Computed values

Al$_4$P$_2$AsSb(11$\bar{2}$0) slab [R3m], 10.1 Å film | PBE | surface formation energy 0.61 J m⁻²
LaRu2Si2 [I4/mmm], (100) surface, 8.4 Å film | BLYP (remark: doubtful: it includes the strain energy of another functional's geometry) | surface formation energy 1.38 J m⁻²
LaAu2Si2 [I4/mmm], (100) surface, 8.8 Å film | SevenNet-0 (machine-learned potential) | surface formation energy 0.70 J m⁻²
rocksalt chromium monotelluride(001) slab, 17.2 Å film | PBE | surface formation energy 0.31 J m⁻²
carobbiite (potassium fluoride), (001) surface plane, 13.5 Å film | PBE | surface formation energy 0.18 J m⁻²
tantalum(110) slab [Im$\bar{3}$m], 11.7 Å film | rSCAN (remark: doubtful: it includes the strain energy of another functional's geometry) | surface formation energy 2.48 J m⁻²; vs experimental value: Ta (bcc, Im-3m): mean surface energy 2.8 J/m²
W$_3$GeSi$_5$(100) slab [Fmm2], 9.1 Å film | PW91 (remark: doubtful: it includes the strain energy of another functional's geometry) | surface formation energy 2.07 J m⁻²
ordered In$_{0.5}$Ga$_{0.5}$N(11$\bar{2}$0) slab [R3m], 6.7 Å film | PBEsol | surface formation energy 1.44 J m⁻²
gray antimony (Sb), (0001) surface plane, 11.0 Å film | LDA (remark: doubtful: it includes the strain energy of another functional's geometry) | surface formation energy 0.33 J m⁻²
Ti3MoN2 [Imm2], (010) surface, 8.3 Å film | optB86b-vdW (remark: doubtful: it includes the strain energy of another functional's geometry) | surface formation energy 2.21 J m⁻²
LiCl [P63mc], (11-20) surface, 11.8 Å film | WC (remark: doubtful: it includes the strain energy of another functional's geometry) | surface formation energy 0.21 J m⁻²
indium monotelluride(110) slab [Fm$\bar{3}$m], 17.4 Å film | revPBE+D3(BJ) (remark: doubtful) | surface formation energy 0.66 J m⁻²
Zn$_2$NCl(010) slab [Pna2$_1$], 7.3 Å film | MACE-MPA-0+D3(BJ) (machine-learned potential) | surface formation energy 0.90 J m⁻²
MoWTaP$_3$(11$\bar{2}$0) slab [P3m1], 6.5 Å film | PET-OMat-S (machine-learned potential) | surface formation energy 2.25 J m⁻²
Ga$_3$AsSb$_2$(100) slab [Imm2], 4.2 Å film | PET-MAD-S 1.6 (machine-learned potential) | surface formation energy 0.48 J m⁻²
wurtzite gallium phosphide(11$\bar{2}$0) slab [P6$_3$mc], 7.7 Å film | PET-OMAD-S (machine-learned potential) | surface formation energy 0.79 J m⁻²; vs experimental value: GaP (zinc-blende, F-43m): surface energy 1.9 J/m² ((110) face)
ordered Hf$_{0.5}$Zr$_{0.5}$O$_2$(001) slab [P2$_1$], 10.5 Å film | r2SCAN (remark: doubtful: it includes the strain energy of another functional's geometry) | surface formation energy 2.80 J m⁻²
CsInI2 [P-3m1], (10-10) surface, film thickness 9.0 Å | r2SCAN (remark: doubtful: it includes the strain energy of another functional's geometry) | surface formation energy 0.08 J m⁻²
SrBaF$_2$I$_2$(11$\bar{2}$0) slab [R$\bar{3}$m], 6.4 Å film | PET-MAD-S 1.6 (machine-learned potential) | surface formation energy 0.19 J m⁻²
rocksalt magnesium oxide(110) slab, 4.5 Å film | PBEsol+D3(BJ) (remark: doubtful: it includes the strain energy of another functional's geometry) | surface formation energy 2.92 J m⁻²; vs experimental value: MgO (Fm-3m): mean surface energy 1 J/m² (298 K, in vacuum or inert gas)
MoHfN$_2$(11$\bar{2}$0) slab [P$\bar{6}$m2], 3.6 Å film | PET-MAD-S 1.6 (machine-learned potential) | surface formation energy 1.62 J m⁻²
K$_4$OI$_2$(100) slab [I4/mmm], 5.4 Å film | PBE | surface formation energy 0.15 J m⁻²
ordered NiP$_{0.5}$As$_{0.5}$(11$\bar{2}$0) slab [P$\bar{6}$m2], 5.2 Å film | PET-OMat-S (machine-learned potential) | surface formation energy 0.89 J m⁻²
B2 GaCo(110) slab [Pm$\bar{3}$m], 10.2 Å film | MACE-MPA-0 (machine-learned potential) | surface formation energy 1.49 J m⁻²